{"compound": "a-SiO2 terminated by OH at an areal density of 4.1 nm⁻²", "system": "band of the bend of OH bonded to Si (mixed with the Si-O stretch of OH bonded to Si; the lower in wavenumber of 2 such; one mode per cell) at the reacting site before the step O-SiHCl2* + H2O → O-SiHCl(OH)* + HCl (earlier: SiHCl3 binds at O-H and loses Cl as HCl), 1.5 nm² cell", "method": "PBEsol", "remark": "not checked against measurements; one small patch, and a learned potential made the glass", "infrared intensity (per cell, field normal to the surface) [km/mol]": 98}